Al2BaGe2O8 in P-3; PBEsol; computed Eg (direct): 4.104 eV
In2Al3Sb5 (indium aluminum antimonide) in Imm2; PBEsol; computed Eg (direct): 0.677 eV